First-principles data

We ran RPBE on NiFeB2(100) [Pmn2_1, #31] (film 7.7 angstroms in thickness) (remark: doubtful: it includes the strain energy of another functional's geometry) and found that its specific surface energy is 2.86 J/m2.